DFT results

At the HSE06@PBE level, monoclinic Pb₂Sn₄SSe₅ [Cm, No. 8] ([001] axis strained uniaxially by -1.5%) (remark: doubtful: the gap is so narrow that the bands may be crossed or inverted) shows a calculated minimum direct energy gap of 0.027 eV. At the RPBE level, hexagonal SiGe [P6̄m2, No. 187] shows a calculated minimum direct energy gap of 0.213 eV.